Task: estimate the r2SCAN result for a dilute Cu solute in YZrRu2 [P4/mmm].
Answer: Cu solution enthalpy 0.15 eV, heat of solution of copper at its solubility limit 0.46 eV, misfit volume of Cu 1.5 Å³ and heat of solution at saturation minus that from the element 0.31 eV

Q: What does HSE06+D3 give for alpha-LiGaO2 [R-3m]?
A: The calculated bandgap energy is 6.24 eV.
As measured, LiGaO2 (Pna21) has a band gap of 5.2 eV.